First-principles data

We ran r2SCAN on HSE06 geometries on a substitutional zinc atom in diamond cubic silicon (space group Fd-3m) (charge -1, spin 1/2, about Cs symmetry, nucleus: Si with 4 Si at 2.36 Å, 5.94 Å from the atom with the most spin, mean of 2 alike) and found that its net spin on the atom (in its Voronoi cell) is 0.030 electrons.